Computed values

crystal  space group  case  method  result
Ta$_{2}$Mo$_{3}$CrN$_{6}$  C2/m, no. 12  -  MS-B86bl  average DOS within approximately ±0.4 eV of the Fermi level 0.393 states/eV per atom
Ti$_{4}$Mo$_{3}$  -  thin film exposing the (10$\bar{1}$1) face, about 11 Å thick ({433} on the underlying cubic axes), with Hf for the outermost Ti  HSEsol  work function Φ 3.01 eV
1T-CaI$_{2}$  -  2D slab, 1 layer  MGGAC  directionally averaged hole effective mass (harmonic mean) 0.673 m_e
Rb$_{3}$TaSe$_{2}$Po$_{2}$(110) slab  Fmm2, no. 42  21.2 Å film  HSE12  ionization potential (IP) 5.35 eV